DFT results

compound & space group & case & method & remark & result \\
\hline
(101) face of alpha-cristobalite SiO$_2$ carrying 4.9 hydroxyls per square nanometre as single silanols & - & O atom (in C4H8O; bonded to C, and to Si of the surface) of reacted butanal (turned into C4H9O2 (with OH from the slab, on Si)), areal coverage of 0.61 per square nanometer & r2SCAN ΔSCF on r2SCAN+rVV10 geometries & its lab check passed, but had no case like this; other products may be lower & O 1s BE (vs. E$_{vac}$ of the adsorbate-free surface, one-point calibration to experiment) 537.78 eV; O 1s BE shift from the substrate signal -0.19 eV; initial-state O 1s chemical shift referenced to the substrate signal -0.07 eV; final-state component of the O 1s CLS (referenced to the substrate line) -0.12 eV \\
the reaction MoO2* → MoO* + O* on Si-terminated Mo3Si(110) & - & - & RPBE//rev-vdW-DF2 & this method puts whole depositions too far uphill & reaction energy at infinite separation of the adsorbed species 0.94 eV \\
interstitial H in amorphous In-Ga-Zn oxide (In:Ga:Zn = 2:1:3) & - & 162-atom sample no. 1, Fermi level at the conduction band minimum, against ½H2 & DD-PBE0 & a learned potential made the glass; the activation energy is too high, to judge by measurements & formation energy of the most stable site plus percolation barrier for migration, charge +1 0.45 eV \\
gaseous CoF3⁺ & - & sextet, cation of: cobalt trifluoride & ωB97M-V//ωB97X-D3(BJ) & a ground state's spin is unsure & E$_{el}$(quartet) − E$_{el}$(sextet) 0.12 eV \\
bare W(110) slab & - & reaction HfCp2Cl2 → C10H9Cl2Hf* + H* (by C-H scission; HfCp2Cl2 = dichlorobis(cyclopentadienyl)hafnium) at a full inhibitor layer of bis(dimethylamino)dimethylsilane (bound by SiMe2(NMe2)2 → SiC4H12N* + C2H6N*; 1.3 per nm²), 1.48 nm² slab cell, gas phase at 10 Pa & transition-state theory on r2SCAN+rVV10 & not checked against measurements; assumes that the H is carried off; the inhibitors move aside, over an unknown barrier; with estimated vibrations & log10 of the net rate per site in s⁻¹ at 150 °C, ignoring competing reactions -12.1; log10 of the net rate per site in s⁻¹ at 250 °C, ignoring competing reactions -10.2; log10 of the net rate per site in s⁻¹ at 350 °C, ignoring competing reactions -8.8 \\
the gas-phase dissociative electron attachment e⁻ + IrHCl3 → IrCl3⁻ + H & - & - & CCSD(T)//ωB97X-D3(BJ) & not checked against measurements; a ground state's spin is unsure & E$_{th}$ (thermochemical, 0 K) -0.81 eV \\
bare Ru(0001) slab & - & dicarbonyl(methylcyclopentadienyl)(nitrosyl)molybdenum adsorbed, 1.01 nm² slab cell, gas phase at 10 Pa & transition-state theory on rev-vdW-DF2//r2SCAN+rVV10 & this method missed its lab check on desorption & log10 of the fractional coverage of physisorbed or chemisorbed intact molecules in equilibrium with the gas at 250 °C, not counting reactions 0.0 \\
reaction Rh(SiH$_3$)(g) + e⁻ → Rh⁻(g) + SiH$_3$(g) & - & - & ωB97M-V//ωB97X-D3(BJ) & not checked against measurements; an atom's spin-orbit lowering may be too small & E$_{th}$ (thermochemical, 0 K) 1.91 eV \\
beta-silicon carbide & - & hydrogen in an interstitial position (H$_\text{i}$), lowest-energy structure on the migration pathway & PBEsol & not checked against measurements & P$_{min}$ (q = +1, E$_F$ at VBM), lowest principal value of the elastic dipole tensor P$_{ij}$ (P > 0 for expansion) -1.1 eV; median eigenvalue of P$_{ij}$ for q = +1 and E$_F$ = E$_v$ (positive = lattice expansion) 4.6 eV; largest principal value of the elastic dipole tensor in charge state +1 with the Fermi level at the VBM (positive for lattice expansion) 4.6 eV \\
heavily arsenic-doped 3C-SiC (F-43m) with 0.926% silicon-site substitution (4.5×10²⁰ cm⁻³) & - & periodic neutral impurities, r2SCAN lattice of the undoped host, spin-orbit coupling neglected & TASK on r2SCAN geometries & the same calculation in HSE06 missed its lab check & computed band gap change of the undoped host at the same electron concentration in a jellium background -0.014 eV; optical effective mass for the same electron doping modelled by a uniform neutralising background instead of dopants 0.308 m_e; bare plasma frequency ω$_p$ of the dopant-free host with equally many electrons in jellium 1.42 eV \\
NH3 adsorbed on bare tetragonal W2N(001), of the β-Mo2N type & - & coverage 0.68 per nm², intact & r2SCAN+rVV10 & the surface is metastable, as it has a lower form & shortest interfacial N-W bond, adsorbate N to substrate W 2.24 Å; maximum change in N–H bond length upon adsorption 0.005 Å \\
Y–O bond cleavage in Y(OH)$_2$(H$_2$O)-OY(OH)$_2$(H$_2$O) (a cluster model of Y$_2$O$_3$) by H$_2$O$_2$ in aqueous solution with the reagent's O–O bond left intact & - & 1 M etchant, 3 more waters treated explicitly, bond from the metal to the incoming group forms first & r2SCAN-D4/SMD//B3LYP-D4 & this method missed its lab check; the change with temperature is unreliable; the metal has fewer neighbors than in many solids, so may react far more easily than its film; the metal may hold too few waters; ωB97M-V's barriers on metals are below measured ones; forms with a further bridge, which can be much lower, were left out & common logarithm of the transition-state theory (TST) rate per bond per second in 1 molar etchant at 80 °C 5.8 \\
aniline adsorbed on Co(0001), with a full layer of H in fcc hollows & - & molecularly adsorbed at 1.19 per nm² & rev-vdW-DF2 & not checked against measurements & E$_{ad}$ (negative values indicate attraction to the surface) -0.63 eV \\
ionizing electron–BBr$_3$(CO) collision producing BBr$_3$ + CO⁺ + 2e in the gas phase & - & - & r2SCAN-D4//ωB97X-D3(BJ) & not checked against measurements & E$_{th}$ (thermochemical, 0 K) 14.10 eV \\
LiMo$_6$S$_8$ & R$\bar{3}$, No. 148 & - & r2SCAN & - & a-axis length of the hexagonal cell 9.344 Å; hexagonal lattice constant c 10.868 Å \\
rutile TiO2 with 1 Ge for Ti in 8 formula units & - & (110) film at 0% biaxial strain, space group C2/m, the ideal rutile cell's axes a ≤ b, single domain at 0 K and fixed strain & LDA & the same calculation in r2SCAN+rVV10 missed its lab check; for one orientation of the dopants; undoped rutile TiO2 comes out much too soft & mean static relative permittivity 135; static relative permittivity along the film normal 129; static dielectric constant ε$_0$ in the a direction 127; total (electronic + ionic) dielectric constant along b 127; static dielectric tensor component ε$_{cc}$ 151 \\